First-principles data

Compound	Symmetry	Case	Method	Mean NN distance [Å]	Film thickness measured between the outermost atomic centers [Å]	Minimum nearest-neighbour distance [Å]
GaVGe2	P3m1	(11-20) surface, 8.2 Å film	PBEsol	2.506	7.115	2.431
monoclinic Al5Ni2CoRh2(100) surface	C2/m	17.6-Å-thick slab	PBEsol	2.443	16.25	2.310
orthorhombic NiPdB(100) surface	Pmn21	7.7-Å-thick slab	PBE	1.989	6.231	1.930
orthorhombic Cu3AgPt2(010) surface	Amm2	7.4-Å-thick slab	PBEsol	2.582	5.872	2.526
TiO2-II(001) surface	Pbcn	12.2-Å-thick slab	PBEsol	1.845	11.33	1.811
orthorhombic Cu2Ni(010) surface	Immm	7.2-Å-thick slab	PBE	2.488	5.330	2.487
orthorhombic VTiSi4(110) surface	F222	6.1-Å-thick slab	PBE	2.456	5.235	2.427
tetragonal Ru2NbTi(110) surface	P4/mmm	4.3-Å-thick slab	PBEsol	2.545	2.221	2.538